Compound, Space group, System, Method, Remark, Result
orthorhombic ZrSi2, Cmcm, "interstitial P atom (P_i), P kicks out one Si and occupies its site, PH3 and H2 partial pressures of 1 bar each, neglecting compound formation", PBEsol on rescaled r²SCAN geometries, not checked against measurements, log10 of the equilibrium concentration of dissolved P in atoms per host atom at 100 °C -36.2; log10 of the equilibrium concentration of dissolved P in atoms per host atom at 400 °C -19.6; log10 of the equilibrium concentration of dissolved P in atoms per host atom at 800 °C -11.8
trigonal Al3Ni2, P-3m1, "interstitial P atom (P_i), P kicks out one Al and occupies its site, PH3 and H2 partial pressures of 1 bar each, neglecting compound formation", PBEsol on rescaled r²SCAN geometries, "not checked against measurements; beyond the dilute limit, so only a formal value", log10 of the equilibrium concentration of dissolved P in atoms per host atom at 800 °C -1.4
IrSi, Pnma, "interstitial P, P takes a site of Si and pushes that atom out, under 1 bar each of PH3 and H2, if no compound forms", PBEsol on rescaled r²SCAN geometries, "not checked against measurements; the lowest interstitial has a host atom off its site, which may take a high barrier to reach; in the undisturbed crystal it would dissolve less, bind to vacancies more strongly and perhaps move faster", log10 of the equilibrium concentration of dissolved P in atoms per host atom at 100 °C -25.8; log10 of the equilibrium concentration of dissolved P in atoms per host atom at 400 °C -13.9; log10 of the equilibrium concentration of dissolved P in atoms per host atom at 800 °C -8.3
cubic HfN, Fm-3m, "interstitial P atom (P_i), P kicks out one N and occupies its site, PH3 and H2 partial pressures of 1 bar each, neglecting compound formation", PBEsol on rescaled r²SCAN geometries, "not checked against measurements; the small cell strains the interstitial, raising its energy", log10 of the equilibrium concentration of dissolved P in atoms per host atom at 100 °C -83.4; log10 of the equilibrium concentration of dissolved P in atoms per host atom at 400 °C -45.8; log10 of the equilibrium concentration of dissolved P in atoms per host atom at 800 °C -28.3